Simulation summary

- t-hafnium(IV) oxide, In_{Hf} defect, site fraction 1/8: HSE06 calculated widest gap near the Fermi level 5.168 eV, calculated gap between filled and empty levels 0.000 eV, net spin moment of the cell 0.987 μB, largest spin moment on one atom 0.070 μB; vs experiment: undoped HfO2 (monoclinic, P21/c): band gap = 5.7 eV